Computed values

Potassium diffusing by the vacancy mechanism in Ti2AlC (space group P6_3/mmc) (occupying the Al lattice site, associated with a missing Al atom) was studied in PBEsol on r2SCAN geometries (remark: the same calculation in r2SCAN missed its lab check; a structure wasn't relaxed in its final electronic state; diffusion in real samples may be far faster), where its activation energy of diffusion with equilibrium vacancies (against bulk Al) equals 3.52 eV. a tetragonal P4mm KNbO3(001) slab between two Rh-terminated RhAl(001) contacts held at the same potential (16 cation planes thick, ending in NbO2 below and KO above, CsCl-type RhAl strained to fit the film, abrupt single-domain model, polarized toward the top interface, at the interface that the polarization points toward) was studied in r2SCAN+rVV10 (remark: not checked against measurements; the electrode is strained by up to 5.6%), where its distance from the film's outermost cations to the electrode's first plane equals 2.50 Å, its buckling of the electrode's first plane equals 0.20 Å, its Bader charge of the nearer half of the electrode equals 0.49 e/nm², its mean Bader charge of the film's outermost O equals -1.13 e and its greatest height of the film's O beyond its outermost cations equals 0.20 Å. Within r2SCAN+rVV10, 6-atom magnesium cluster on the (110) surface of molybdenum (unreacted with the surface) (remark: this method missed its lab check; a larger cell may hold a lower, longer shape) is found to have an energy of the heaped or upright form less the flat-lying form of 1.53 eV. An N atom (bonded to 2 C and Zr, and to Cu of the surface; one of 3 alike) of intact adsorbed ZrCp(NMe2)3 on pristine Cu(111) (θ = 0.67 nm⁻²) was studied in RPBE ΔSCF on r2SCAN+rVV10 geometries (remark: not checked against measurements), where its core-level N 1s binding-energy shift (relative to N bonded to 2 C and Zr in gaseous ZrCp(NMe2)3, a mean over 3 such atoms, after adding the adsorbate-free surface's work function) equals 0.34 eV. Within r2SCAN+rVV10, the reaction B-O + CH3OH → B-OCH3 + H-O of one molecule with one B-O bond in borophosphosilicate glass (BPSG) with 3 B and 2 P atoms per 14 Si atoms (Si28B6P4O75 cell) (mean from a sample of 3 typical bonds) (remark: barely checked against measurements; the glass is a bond-switching model; probably about 0.2 eV too low, to judge by coupled cluster on molecules; at some sites the attacked bond doesn't fully break; at some sites the energy may include a settling of the glass) is found to have a transition-state energy (relative to the free gas and the empty glass) of 1.19 eV. Within CCSD(T)//ωB97X-D3(BJ), the gas-phase ligand exchange WO(CH3)2F2 + Al(CH3)3 → WO(CH3)3F + Al(CH3)2F (remark: not checked against measurements) is found to have a reaction enthalpy at 298 K of -63.8 kJ/mol. Within RPBE//rev-vdW-DF2, the reaction cyclo[C(CH3)CH2CH2CHCH]* → MeCpH* + H* on Rh(100) (MeCpH: 1-methylcyclopentadiene) is found to have an activation barrier from the adsorbed reactant of 0.34 eV. Within transition-state theory on PBEsol, an isolated Ta atom adsorbed at the B-type ledge of Pt(111) (triangular microfacet geometry) (remark: the same calculation in r2SCAN+rVV10 missed its lab check on barriers; the adatom is metastable, as it's lower once it enters or rearranges the surface) is found to have a rate per path of hopping along the step's foot (25 °C) of 12 s⁻¹, a rate per path of hopping along the step's foot (100 °C) of 2200 s⁻¹, a rate per path of hopping along the step's foot (250 °C) of 830000 s⁻¹ and a rate per path of hopping along the step's foot (400 °C) of 2.2e+07 s⁻¹. Within PBEsol on r2SCAN geometries, Cd(Ti) in TiB2 (space group P6/mmm) (remark: not checked against measurements; may not be converged with the cell's size) is found to have a solution energy (against bulk Cd and bulk Ti) of 6.89 eV. The etch step H2O2(g) → H2O (near the surface, with no covalent bond to it) + O (on the site's neighbour Si and a further Si), with the surface's Si-Si parted (the first reaction of H2O2 near the Si-Si back bond of (*Si)2(*SiH)SiH; biaxially strained by -2%) on H-terminated Si(100)-(2×1) (one H per dimer atom) (1.14 nm² slab model) was studied in HSE06-D3(BJ)//r2SCAN+rVV10 (remark: its k-points omit Γ, so the gap may be too wide), where its calculated gap of the thin slab with its surface states (before the step) equals 2.11 eV, its highest occupied level of the slab (before the step, relative to vacuum) equals -5.29 eV, its lowest unoccupied level of the slab (before the step, relative to vacuum) equals -3.18 eV and its calculated gap of the thin slab with its surface states (at the transition state) equals 0.92 eV. Within rev-vdW-DF2, H2 adsorbed on Cl-precovered (7.8 nm⁻²) Si-terminated NiSi2(111) (lateral cell area: 1.15 nm²) is found to have a H-H bond length within the adsorbate of 0.75 Å. the dissociation of adsorbed AlCl3 into adsorbed AlCl2 and Cl on Al/Sc-terminated Al3Sc(111) with 7.7 preadsorbed Br atoms per nm² (lateral cell area: 1.16 nm²) was studied in rev-vdW-DF2 (remark: this method missed its lab check on clean surfaces' barriers; the saddle has no imaginary mode on a rigid slab), where its activation barrier from the adsorbed reactant equals 1.18 eV and its energy of the transition state relative to the gas-phase reactant equals 0.57 eV. Within DFT (r2SCAN), an O atom (bonded to 4 Zn; 2.77 Å from the defect) at interstitial H (charge -1; as a hydroxyl; nearest metals Zn at 2.4 Å, Zn at 2.5 Å, Zn at 2.6 Å, Zn at 2.6 Å and Zn at 2.8 Å) in amorphous Ga-Zn-O with Ga:Zn = 1:5 (remark: not checked against measurements; a learned potential made the glass; it may ionize in a larger cell; metals trap two of the electrons, and in HSE06 such forms are almost never as stable as charge +1; includes a lasting rearrangement of the glass; without the cell's charged background, about 0.2 eV higher per unit of positive charge; with the core hole its sign may differ) is found to have an initial-state O 1s binding-energy shift (relative to its element's mean in the defect-free film) of -0.13 eV and an initial-state O 1s binding-energy shift (relative to the same atom without the defect) of -0.13 eV. Within binary-encounter-Bethe (BEB) theory on Hartree-Fock orbitals with an ωB97M-V threshold, gaseous LaCl3(py) (name: trichloro(pyridine)lanthanum) (remark: not checked against measurements) is found to have an electron-impact ionization rate coefficient (Maxwellian electrons, kT = 2 eV) of 6.2e-16 m³/s, an electron-impact ionization rate coefficient (Maxwellian electrons, kT = 3 eV) of 5.4e-15 m³/s, an electron-impact ionization rate coefficient (Maxwellian electrons, kT = 5 eV) of 3.6e-14 m³/s and an electron-impact ionization rate coefficient (Maxwellian electrons, kT = 10 eV) of 1.8e-13 m³/s. Within rev-vdW-DF2, *CH2C(O)CHC(CH2)O → *CH2C(O)CHC(CH)O + *H over Ir(100) is found to have a C-H distance in the transition state (breaking bond) of 1.48 Å, a magnitude of the transition state's imaginary frequency (rigid slab) of 770 cm-1, a net Bader charge on the adsorbate in the transition state of -0.89 e and a zero-point correction to the forward barrier of -0.15 eV. Within DD-r2SCAN, Tc(Zr) in monoclinic ZrO2 (space group P2_1/c) (spin magnetic moments of 3 and 2 μB in charge states 0 and -1, respectively) (remark: such values missed their lab check) is found to have an emission width at 0 K (electron capture at charge 0) of 0.54 eV.